| Formula | Space group | Case | Method | Mean transverse strain ε_trans [%] |
|---|---|---|---|---|
| TiSn2S2Se4 | P3m1 | +2% uniaxial strain along [11-20] | PBE+D3(BJ) | -0.550 |